Simulation summary

dielectric-dependent range-separated hybrid r²SCAN run on in-layer Co interstitial in free-standing InSe monolayer finished: charge state with the lowest formation energy at midgap EF = 1 e, q_max (stable charge states) = 1 e, lowest accessible stable charge state q = -1 e
BEEF-vdW on rev-vdW-DF2 geometries run on OH-terminated α-Al₂O₃(0001) with a bridging OH density of 15.3 nm⁻², ordered monolayer of the silanetriol C11H27NO3Si (O-H* + R-Si(OH)3 → O-Si(OH)2R* + H2O, R = 11-aminoundecyl), areal density 3.41 nm⁻², 2-molecule supercell (remark: this kind of calculation missed its lab check; such changes were mostly too negative; the silanes aren't cross-linked) finished: work function shift ΔΦ on coating (vacuum-level step, excluding band bending) = 1.04 eV
rev-vdW-DF2//r²SCAN+rVV10 run on bare MgO(100), etch step *MgCl + HCl(g) → *MgCl-Cl + H (on 1 O) (HCl splitting its H-Cl bond; once the site has reacted with 1 HCl), 1.41 nm² cell (remark: not checked against measurements) finished: E_ads of the reactant (negative if bound) = -0.68 eV
DD-RSH-CAM run on Ge4SeS3 (space group P-1), interstitial Si, an ordered alloy (remark: a lower state may be missing; this method missed its lab check) finished: (2+/0) CTL above the VBM = 0.82 eV, (2+/0) CTL below the CBM = 0.75 eV, (0/2-) CTL above the VBM = 0.83 eV, (0/2-) CTL below the CBM = 0.75 eV
RPBE run on single Mo adatom on the Al(111) surface alloy with 25 at.% Ga in the outermost layer (remark: the same calculation in r2SCAN+rVV10 missed its lab check on metal adatoms; the adatom is only metastable, as it can enter the surface; the adatom is metastable, as it's lower once it enters or rearranges the surface; functionals disagree on its spin; the added element's arrangement is assumed) finished: adatom adsorption energy, E_ads = E(slab+atom) − E(slab) − E(atom) = -2.979 eV
r²SCAN molecular dynamics run on clean Si(100)-p(2×2) buckled-dimer surface after addition of 13.5 H atoms per nm², recoil ejection of H from the surface, outward normal impulse on an outermost hydrogen atom bound to 1 surface silicon atom, recoil energy 4.337 eV, one trajectory in a 1.18 nm² simulation cell at 0 K finished: height of the H atom above its initial position at 1.93 fs = 0.54 Å, height of the H atom above its initial position at 4.19 fs = 1.06 Å, height of the H atom above its initial position at 7.17 fs = 1.55 Å, height of the H atom above its initial position at 11.07 fs = 2.01 Å, height of the H atom above its initial position at 17.61 fs = 2.55 Å
r2SCAN run on amorphous indium-zinc oxide (1:5 In:Zn), Zn atom (neighbours O at 1.93, 1.95 and 2.02 Å; H at 1.75 Å; nearest metal Zn at 2.67 Å; 1.75 Å from the defect) at an O vacancy with one H 3.3 Å away (charge 0; as H on metal; the missing O was bonded to 4 Zn; the metals nearest to the vacant site are In at 1.8 Å, Zn at 2.0 Å, Zn at 2.1 Å, In at 2.5 Å and Zn at 3.4 Å) (remark: a learned potential made the glass; it may ionize in a larger cell; this form is never the stable one in HSE06) finished: s-projected atomic spin population (PAW sphere) = -0.002 electrons, p-orbital spin population in the atom's PAW sphere = 0.002 electrons, local d spin magnetization in the PAW sphere = 0.006 electrons
HSE06 on r²SCAN+rVV10 geometries run on bilayer of BiTeI (Te-Bi-I from the bottom) in AbC BaC stacking, stacking notation starts at the bottom, capitals mark anions (remark: not checked against measurements) finished: calculated band gap = 1.66 eV
r²SCAN+rVV10 run on cluster of 2 Pd atoms on α-cristobalite SiO₂(101) terminated by 2.4 OSi(CH3)3 and 2.4 OH groups per square nanometer, most stable three-dimensional or standing geometry (remark: may include a change of the surface itself; an atom lies within the surface) finished: minimum intra-cluster Pd-Pd bond length = 2.52 Å, shortest distance to a surface H atom = 1.91 Å, Σq_Bader over the cluster atoms = 0.03 e, cluster-projected net spin moment, Hirshfeld scheme = 0.0 μ_B, adhesion energy relative to the free cluster frozen in its supported geometry (positive = bound) = 2.10 eV
PBEsol ΔSCF on r²SCAN+rVV10 geometries run on bare 4H-SiC(11-20), O atom (in OH; bonded to H, and to Si of the surface) of reacted H2O (split into OH (on Si) and H (on C)), coverage 0.93 per nm² (remark: other products may be lower) finished: binding energy Eb of the oxygen 1s level with respect to the vacuum level of the surface without adsorbates (calibrated to one measured line) = 536.58 eV
HSE06 run on Ga₃AlP₄ (space group #215), Re-on-Ga substitution (ReGa), alloy with ordered site occupancies (remark: spin-orbit coupling matters here, and is left out; less sure for a partly filled d or f shell; a charge may not be stable) finished: (2+/1+) CTL above the VBM = 0.03 eV, (2+/1+) CTL below the CBM = 2.25 eV
PBEsol on r²SCAN geometries run on Ta₄N₅ (space group #87), Rh impurity, Δμi ≤ 0 and vacancy E_f ≥ 0 as the only bounds on the rich limits, no limits from other compounds (remark: not checked against measurements) finished: equilibrium activation energy for diffusion by the interstitial mechanism, relative to its most stable site (Ta-rich limit) = 6.48 eV, equilibrium activation energy for diffusion by the interstitial mechanism, relative to its most stable site (N-rich limit) = 5.48 eV
r2SCAN run on HfZrO4 (space group Pc), C on O's site next to Ga on Hf's site, polar orthorhombic phase, Hf and Zr in alternate (001) planes, charge +3, on the O site with 2 Zr at 2.04 to 2.16 Å and 1 Hf at 2.13 Å finished: Q_O (Bader, single atom at r = 3.0 Å from the defect centre) = -1.33 e, Q_Zr (Bader, single atom at r = 3.2 Å from the defect centre) = 2.66 e, Q_Zr (Bader, single atom at r = 3.3 Å from the defect centre) = 2.64 e, mean Bader charge on 2 O atoms at 3.4 Å from the defect centre = -1.33 e, Q_Hf (Bader, single atom at r = 3.8 Å from the defect centre) = 2.66 e, Q_Zr (Bader, single atom at r = 3.9 Å from the defect centre) = 2.68 e
r²SCAN+rVV10 run on Al₂SiO₅ glass, reaction Al-O + HCl → Al-Cl + H-O of one molecule with one Al-O bond, reaction product at a typical 1.81 Å bond, attacked Al 4-fold coordinated by O, leaving O bound to 1 Si and 2 Al at 112° and 122° to the bond (remark: a learned potential made the glass; other bonds change too) finished: distance of the departing oxygen atom from the attacked aluminum atom = 2.78 Å, internuclear distance r between the attacked aluminum and the chlorine of the attacking molecule = 2.34 Å, distance d(Cl–H) between the molecule's Cl and the H being transferred = 2.30 Å, distance between the leaving O and the transferred H = 0.99 Å
r²SCAN+rVV10 run on supported Zn_4 cluster on a single layer of MoS₂, unreacted with the surface (remark: this method missed its lab check) finished: heaped or upright form energy, taken relative to the flat-lying form = -0.09 eV
LC-ωPBE-D3(BJ)/SMD//B3LYP-D4 run on aqueous cleavage of the Si-O bond of Si(OSi(OH)3)F2-OSi(OH)3 (a cluster model of SiO2) by acid hydrolysis with H3O⁺, 3 extra explicit H2O, [etchant] = 1 M, associative pathway (remark: this method missed its lab check; probably too high, as the hydronium must stay beside the bond) finished: reactant-complex free energy at 25 °C, referenced to the free reactants = 26.5 kJ/mol, relative Gibbs energy of TS1 (Si-O formation, 25 °C, separated reactants taken as zero) = 60.9 kJ/mol, relative Gibbs energy of intermediate 1 (adduct, 25 °C, separated reactants = 0) = 57.0 kJ/mol, TS2 free energy referenced to the free reactants (H-transfer step, T = 25 °C) = 77.8 kJ/mol, Gibbs energy ΔG of the 2nd intermediate (addition complex) relative to the infinitely separated reactants at 25 °C = 74.4 kJ/mol, ΔG(TS3, H transfer) vs. separated reactants at 25 °C = 75.6 kJ/mol
harmonic transition-state theory on r²SCAN+rVV10//rev-vdW-DF2 run on the reaction Cu(Me-amd)* → Cu* + Me-amd* on Al-terminated θ-CuAl2(001) precovered with 6.2 C2H5 per nm², 1.46 nm² cell, Me-amd: N,N'-dimethylacetamidinate (remark: the same calculation in rev-vdW-DF2 missed its lab check on clean surfaces' barriers; the layer has a lower arrangement that the search missed; the barrier may be far too high, as the path may not begin at the reactant's lowest pose; the saddle has no imaginary mode on a rigid slab; the surface itself rearranges; may be too fast, as any rise to the separated fragments isn't counted) finished: base-10 logarithm of the reaction probability per incident gas molecule at 300 °C, if not blocked by the layer = 0.0
PBE0-D3(BJ)//ωB97X-D3(BJ) run on gas-phase protolysis SiH(N(CH3)2)3 + HI → SiI(N(CH3)2)3 + H2 finished: ΔH_rxn at 298 K = -93.9 kJ/mol
ωB97M-V//ωB97X-D3(BJ) run on gaseous In(NMe3), name: (trimethylamine)indium finished: weight of In-centered 5p orbitals in the fragmented anion's excess-electron orbital = 99 %, √⟨r²⟩ for the orbital holding the added electron in the fragmented anion = 2.7 Å
optB88-vdW//rev-vdW-DF2 run on the reaction Co(EtCp)2(g) + 28 N2O(g) → Co(s) + 14 CO2(g) + 9 H2(g) + 28 N2(g) (remark: this method missed its lab check, putting depositions too far uphill) finished: E_elec(products) − E_elec(reactants) = -65.21 eV, reaction free energy at 200 °C with each gas at 1 bar = -82.63 eV, reaction free energy at 300 °C with each gas at 1 bar = -85.67 eV, reaction free energy at 400 °C with each gas at 1 bar = -88.78 eV
PBEsol on HSE06 geometries run on ferroelectric orthorhombic HfO₂, complex formed by a Sc-on-Hf substitution and a Ti-on-Hf substitution (ScHf–TiHf), charge 0, spin 1/2, about C1 symmetry, nucleus: O with 3 Hf at 2.13 to 2.21 Å and 1 Ti at 2.28 Å, 2.61 Å from the atom with the most spin (remark: a lower, rearranged state exists; the electron may be partly the host's own) finished: isotropic hyperfine parameter a for ¹⁷O = -3.77 MHz, A_dip(¹⁷O) (A∥ = A_iso + 2A_dip) = -6.34 MHz, nuclear quadrupole coupling constant of ¹⁷O = -2.35 MHz, net spin within the atom's Voronoi cell = 0.038 electrons
r²SCAN on HSE06 geometries run on monoclinic ZrO2 (space group P21/c), Cl on O's site next to interstitial F, charge +1, spin 1/2, on the O site with 3 Zr at a mean 2.09 Å, about C1 symmetry, nucleus: Cl with 1 O at 2.21 Å, 4 Zr at 2.47 to 2.92 Å and 1 F at 2.49 Å, part of the defect, 2.21 Å from the atom with the most spin (remark: this charge is never the stable one; the isotropic part lacks core polarization; in a test radical the isotropic part was over 25% off the all-electron value) finished: Fermi contact term for ³⁵Cl = 93.5 MHz, anisotropic ³⁵Cl hyperfine parameter b (A∥ = a + 2b) = 49.4 MHz
binary-encounter-Bethe (BEB) theory on G0W0 levels//ωB97X-D3(BJ) run on gaseous InH(NH2), name: amidohydridoindium (remark: not checked against measurements) finished: ionization rate constant Kiz for Maxwellian electrons at Te = 2 eV = 5.5e-16 m³/s, ionization rate constant Kiz for Maxwellian electrons at Te = 3 eV = 3.2e-15 m³/s, ionization rate constant Kiz for Maxwellian electrons at Te = 5 eV = 1.6e-14 m³/s, ionization rate constant Kiz for Maxwellian electrons at Te = 10 eV = 6.5e-14 m³/s
r2SCAN run on Hf-on-Si substitution near the interface between an orthorhombic Hf₀.₅Zr₀.₅O₂(100) overlayer and amorphous SiO₂, 5-coordinated site (all O) in amorphous SiO₂, 1.0 Å away from interface 2 (remark: one site in one model; a metastable level in HSE06; involves a charge at which the stack's own anions bond to each other; the same calculation in HSE06 missed its lab check) finished: ε(+2/+1) − E_VBM (orthorhombic Hf₀.₅Zr₀.₅O₂) = 1.19 eV
transition-state theory on r²SCAN+rVV10 with PBEsol's prefactor run on individual Au adatom at the Hf(0001) B-step with triangular microfacets (remark: this method missed its lab check on barriers; the slab's magnetism may be an artefact) finished: per-path rate constant for hopping along the foot of the step at 25 °C = 150000 s⁻¹, per-path rate constant for hopping along the foot of the step at 100 °C = 3.5e+06 s⁻¹, per-path rate constant for hopping along the foot of the step at 250 °C = 1.2e+08 s⁻¹, per-path rate constant for hopping along the foot of the step at 400 °C = 8.8e+08 s⁻¹
r²SCAN+rVV10//rev-vdW-DF2 run on the reaction Ru(chd)* → Ru(cyclo[CH2CHCHCHCHCH])* + H* on Ru(10-15) precovered with 13.3 O per nm², 1.35 nm² cell, chd: 1,3-cyclohexadiene (remark: the same calculation in rev-vdW-DF2 missed its lab check on clean surfaces' barriers; the layer rearranges into a higher form than its reference, and a lower one may exist; the barrier may be too high, as the path starts above the reactants' lowest state; the search may have missed a lower arrangement of the layer; the barrier may be too low, as DFT didn't follow the whole path) finished: activation barrier relative to the adsorbed reactant = 0.78 eV, transition-state energy relative to the separately adsorbed products = 0.22 eV
CCSD(T)//ωB97X-D3(BJ) run on the gas-phase protolysis BBr2OCH3 + CH3OH → BBr(OCH3)2 + HBr finished: ΔH_rxn at 298 K = -65.2 kJ/mol
LAK on r²SCAN geometries run on amorphous Ga-Zn oxide (Ga:Zn = 2:1), Ga atom (bonded to 4 O; to 5 O without the defect; 2.50 Å from the defect) at an O vacancy (charge +2; the missing O was bonded to 2 Ga and 1 Zn; nearest metals Zn at 1.9 Å, Ga at 2.5 Å, Ga at 2.8 Å, Ga at 2.8 Å and Ga at 3.2 Å) (remark: such values missed their lab check; a learned potential made the glass; the sign means little, as η is near 1) finished: ⁷¹Ga quadrupole coupling constant (C_Q) = 6.1 MHz
transition-state theory with Eckart tunneling on PBE0-D3(BJ)//ωB97X-D3(BJ) run on gas-phase formation of WOI₄ and HCl from WOClI₃ and HI by protonolysis (remark: the same calculation in ωB97M-V missed its lab check on rates) finished: log₁₀ of the second-order rate constant (cm³ molecule⁻¹ s⁻¹) in the infinite-pressure limit at 100 °C = -19.0, log₁₀ of the second-order rate constant (cm³ molecule⁻¹ s⁻¹) in the infinite-pressure limit at 200 °C = -18.0, log₁₀ of the second-order rate constant (cm³ molecule⁻¹ s⁻¹) in the infinite-pressure limit at 300 °C = -17.3, log₁₀ of the second-order rate constant (cm³ molecule⁻¹ s⁻¹) in the infinite-pressure limit at 400 °C = -16.8
r²SCAN+rVV10 run on P42/nmc tetragonal HfO₂ containing 9.38% yttrium and 9.38% vanadium on the metal sites, relaxed lattice parameters and positions (zero stress), one Hf₂₆Y₃V₃O₆₄ SQS, no configurational averaging finished: effective coordination number of O = 2.9, d_mean(O), bond length = 2.062 Å
r2SCAN run on Ti2CN (space group I41/amd), Na migration by the vacancy mechanism, an ordered alloy, on Ti's site, paired with a vacancy of Ti (remark: not checked against measurements) finished: vacancy–solute binding energy, positive for attraction = -0.07 eV
r2SCAN run on α-quartz GeO2 (space group P3121), Al on Ge's site next to a vacancy of O, charge +1 (remark: such values missed their lab check) finished: initial-state ΔBE(O 1s) vs. defect-free crystal (single atom at r = 2.2 Å from defect center) = 1.12 eV, initial-state ΔBE(O 1s) vs. defect-free crystal (single atom at r = 2.6 Å from defect center) = -0.71 eV, initial-state ΔBE(Ge 2p) vs. defect-free crystal (single atom at r = 2.7 Å from defect center) = 1.49 eV, initial-state ΔBE(O 1s) vs. defect-free crystal (single atom at r = 2.8 Å from defect center) = -0.69 eV, initial-state ΔBE(O 1s) vs. defect-free crystal (single atom at r = 3.1 Å from defect center) = 0.88 eV, initial-state O 1s BE shift vs. pristine bulk (one atom at 3.2 Å from the defect center, lower-valued of 2 distinct environments there) = -0.68 eV